Computed values

Formula, Space group, Functional, HSE06 direct–fundamental gap difference including SOC [eV], HSE06 energy gap without minus with spin-orbit interaction [eV]
Na2NiAs2, Cmcm, HSE06 with spin-orbit coupling, 0.00, -0.01
Ag₂SiAs₂, I-42d, HSE06 with spin-orbit coupling, 0.00, 0.01